o-hafnium(IV) oxide (Pca2<sub>1</sub>), Mg-for-Hf substitution (MgHf), total magnetization (μB): 0 for q = 0, 1 for q = -1 by DFT-r2SCAN (remark: one charge is never the lowest (negative U); from an extrapolated curve; such values missed their lab check) => relaxation energy in charge state 0, from the equilibrium geometry of charge state -1 1.88 eV